Computed values

At the r2SCAN meta-GGA level, Mn₃Fe₉Co in #1 shows a cell volume per atom of 12 Å³/atom.

According to r2SCAN+U+rVV10, K₂InTiCl₆ in #2 has an electron effective mass of 4.00 m₀.